Computed values

Crystal  Symmetry  System  Theory  Remark  Result  expt.
Ag₂HgGeTeSe₃  #8  (1 1 0) facet  r2SCAN  -  surface energy 0.24 J/m²  -
barium hexatitanate (BaTi₆O₁₃)  #2  -  Boltzmann equation in r2SCAN  -  share of the lattice thermal conductivity that is tunnelling between modes at 300 K by the Boltzmann equation in r2SCAN 35.97 %; ratio of the best direction's lattice thermal conductivity to the worst's at 300 K by the Boltzmann equation in r2SCAN 1.19; lattice thermal conductivity in r2SCAN at 300 K in the worst direction 2.14 W/(m K); mean width of the phonons, as a share of their frequency, at 300 K by the Boltzmann equation in r2SCAN 3.75 %; mean lattice thermal conductivity at 300 K by the Boltzmann equation in r2SCAN 2.33 W/(m K)  -
Y₃Ge₂ (yttrium germanide)  #127  -  optB86b-vdW  -  lowest optical vibration at Γ 95 cm⁻¹; highest vibration at Γ, without the longitudinal shift 190 cm⁻¹  -
wurtzite lithium iodide  -  -  strained cells' stresses (r2SCAN+rVV10)  -  longitudinal modulus, as AMSET was given it 24 GPa  -
intermetallic Fe₂Pt  #139  -  r2SCAN  -  formation energy -0.20 eV per atom  -
intermetallic CoPd₂  #71  (0 1 5) facet  r2SCAN  -  work function 4.62 eV  -
Pt₂Te₃ (platinum telluride)  #166  -  a sum over the Fermi surface (r2SCAN on LDA's structure, without spin-orbit coupling)  -  root-mean-square Fermi velocity 7.47 10⁵ m/s; resistivity times mean free path 24.8 10⁻¹⁶ Ω m²; resistivity times mean free path, along the best axis 19.4 10⁻¹⁶ Ω m²; resistivity times mean free path, along the worst axis 56.3 10⁻¹⁶ Ω m²; spin polarisation of the current, negative for the minority spin 0.00 %  -
Nb₃Te₂ (niobium telluride)  #139  -  vdW-DF-cx  -  formation energy -0.35 eV per atom  -
intermetallic CaCd₂  #74  -  r2SCAN  -  formation energy -0.38 eV per atom  -
Ca₂VO₃ (calcium vanadium oxide)  #164  -  r2SCAN+U  without LO-TO splitting  highest zone-center phonon frequency 518 cm⁻¹  -
zirconium orthosilicate (ZrSiO₄)  #141  temperature: 600  HSE06  -  lattice thermal conductivity in its best direction at 600 K by the Boltzmann equation in HSE06 11.40 W/(m K); mean lattice thermal conductivity with one isotope of each element at 600 K by the Boltzmann equation in HSE06 10.10 W/(m K); share of the heat-carrying phonons' scattering that is by four-phonon collisions at 600 K by the Boltzmann equation in HSE06 8.0 %; free path beyond which half of the heat is carried at 600 K by the Boltzmann equation in HSE06 20.3 nm; lattice thermal conductivity along a at 600 K by the Boltzmann equation in HSE06 9.32 W/(m K); lattice thermal conductivity along b at 600 K by the Boltzmann equation in HSE06 9.32 W/(m K)  -
Gd₂Cu₂As₃O  #129  -  r2SCAN  the magnetic order is undecided  largest atomic moment 7.04 μB; magnetisation 0.00 T; size of the spin polarisation at Fermi level 0.00 %; lead of parallel spins over the best other order -4 meV per magnetic atom  -
Ca₅ZnO₆ (calcium zinc oxide)  #12  -  r2SCAN  -  density 3.84 g/cm³; energy above competing phases 57 meV/atom; cohesive energy 5.30 eV/atom  -
Mn₃GeN  #140  -  G0W0@PBEsol  -  lifetime of electrons at 2 eV by G0W0 from PBEsol 2.8 fs; inelastic mean free path of electrons at 2 eV by G0W0 from PBEsol 0.6 nm; inelastic mean free path of electrons at 5 eV by G0W0 from PBEsol 0.9 nm; lifetime of holes at 2 eV by G0W0 from PBEsol 2.8 fs; inelastic mean free path of holes at 2 eV by G0W0 from PBEsol 0.5 nm; ratio of majority to minority electrons' paths at 2 eV by G0W0 from PBEsol 2.34  -
bismuth(III) selenite (Bi₂(SeO₃)₃)  #14  -  r2SCAN  -  free path beyond which half of the heat is carried at 300 K by the Boltzmann equation in r2SCAN 17.4 nm; share of the heat-carrying phonons' scattering that is by four-phonon collisions at 300 K by the Boltzmann equation in r2SCAN 13.3 %  -
aluminium arsenate (AlAsO₄)  #82  -  r2SCAN  -  density 2.82 g/cm³; energy above competing phases 13 meV/atom; cohesive energy 5.13 eV/atom  AlAsO4 (trigonal, P3121): density 3.359 g/cm³